formula  space group  case  theory  lattice thermal conductivity (LTC) along the highest-LTC direction, HSE06-BTE, 300 K [W m-1 K-1]  HSE06-BTE average κ_lat at room temperature with no isotope scattering [W m-1 K-1]  proportion of heat-carrying phonon scattering due to 4-phonon interactions at room temperature (Peierls-Boltzmann equation, HSE06 hybrid functional) [%]  HSE06 BTE mean free path Λ50 at 50% thermal conductivity accumulation at room temperature [nm]  aa component of the lattice thermal conductivity tensor at room temperature (phonon Boltzmann equation, DFT-HSE06) [W m-1 K-1]  lattice thermal conductivity κb at room temperature from HSE06 BTE calculations [W m-1 K-1]
Al2Si2O7  C2/c  temperature: 300  DFT-HSE06  23.59  21.74  8.9  136.1  21.01  20.47